- NbTaSr₂N₂O₄ (P4cc, #103): HSE06 hybrid DFT energy difference ΔE with respect to the I4 ordered configuration -1.597 meV/atom